- solid Fe(C17H29)(C13H19) (C17H29 has SMILES CC(C)(C)c1cc(C(C)(C)C)[c-](C(C)(C)C)c1, C13H19 has SMILES C=C(C)[CH-]C1=CCC2CC1C2(C)C), molecular crystal, P212121, Z = 4 (primitive cell): r2SCAN+rVV10//rev-vdW-DF2 (remark: the same calculation in rev-vdW-DF2 missed its lab check on differences between like compounds) static-lattice sublimation energy 144.0 kJ mol⁻¹, heat of sublimation at 298 K (approximated as static energy − 2RT) 139.0 kJ mol⁻¹
- solid Co(C17H23)2 (C17H23 has SMILES CC(C)(C)c1c[c-](C(C)(C)C)c2ccccc12), molecular solid crystallizing in P21/c, primitive cell containing 4 formula units: r2SCAN+rVV10//rev-vdW-DF2 (remark: the same calculation in rev-vdW-DF2 missed its lab check on differences between like compounds) static-lattice sublimation energy 163.5 kJ mol⁻¹, heat of sublimation at 298 K (approximated as static energy − 2RT) 158.5 kJ mol⁻¹
- solid In(C13H25N2)(Me)2 (C13H25N2 has SMILES CC(=CC(C)=NC(C)(C)C)[N-]C(C)(C)C), molecular crystal, space group Fdd2, 2 formula units per primitive cell, hypothetical packing copied from the Al analogue: rev-vdW-DF2 (remark: this method missed its lab check on differences between like compounds; the real compound may be bridged, and far less volatile; this functional's sublimation energies depend on the pseudopotentials) static-lattice sublimation energy 114.8 kJ mol⁻¹, heat of sublimation at 298 K (approximated as static energy − 2RT) 109.9 kJ mol⁻¹, negative of the intermolecular contribution to the lattice energy (−U_inter) 115.9 kJ mol⁻¹, intramolecular energy change on going from the crystal conformation to the relaxed gas-phase conformation -1.1 kJ mol⁻¹
- solid Pt(cod)(Me)Br, molecular crystal, P212121, Z = 4 (primitive cell): r2SCAN+rVV10//rev-vdW-DF2 (remark: the same calculation in rev-vdW-DF2 missed its lab check on differences between like compounds) static-lattice sublimation energy 117.2 kJ mol⁻¹, enthalpy of sublimation at 298 K 113.7 kJ mol⁻¹
- solid C12H36AsClN2Si4 (SMILES C[Si](C)(C)N([As](Cl)N([Si](C)(C)C)[Si](C)(C)C)[Si](C)(C)C), molecular crystal, space group Pbca, 8 formula units per primitive cell: r2SCAN-D4//rev-vdW-DF2 (remark: the same calculation in rev-vdW-DF2 missed its lab check on differences between like compounds) static-lattice sublimation energy 106.2 kJ mol⁻¹, heat of sublimation at 298 K (approximated as static energy − 2RT) 101.3 kJ mol⁻¹, D4 vdW part of the vibrationless sublimation energy 80.3 kJ mol⁻¹
- sublimation Cd2(C7H14NS2)4(s) → Cd2(C7H14NS2)4(g) (C7H14NS2 has SMILES CC(C)N(C(=S)[S-])C(C)C), molecular solid crystallizing in P21/c, primitive cell containing 2 formula units: rev-vdW-DF2 (remark: this method missed its lab check on differences between like compounds; this functional's sublimation energies depend on the pseudopotentials) static-lattice sublimation energy 267.9 kJ mol⁻¹, enthalpy of sublimation at 298 K 264.9 kJ mol⁻¹, negative of the intermolecular contribution to the lattice energy (−U_inter) 276.6 kJ mol⁻¹, intramolecular energy change on going from the crystal conformation to the relaxed gas-phase conformation -8.7 kJ mol⁻¹
- solid Ti(C12H21Si)2 (C12H21Si has SMILES Cc1c(C)c([Si](C)(C)C)[c-](C)c1C), molecular crystal, space group Cmce, 2 formula units per primitive cell: PBE0-D4//rev-vdW-DF2 (remark: the same calculation in rev-vdW-DF2 missed its lab check on differences between like compounds) static-lattice sublimation energy 105.6 kJ mol⁻¹, heat of sublimation at 298 K (approximated as static energy − 2RT) 100.7 kJ mol⁻¹, D4 vdW part of the vibrationless sublimation energy 140.1 kJ mol⁻¹
- sublimation 1/2 Al2(C6H14NO)2(Me)4(s) → AlC8H20NO(g) (C6H14NO has SMILES CC(C)N([O-])C(C)C), molecular crystal, space group P-1, Z = 1 in the primitive cell: r2SCAN-D4//rev-vdW-DF2 (remark: the same calculation in rev-vdW-DF2 missed its lab check on differences between like compounds) static-lattice sublimation energy 144.3 kJ mol⁻¹, enthalpy of sublimation at 298 K 139.3 kJ mol⁻¹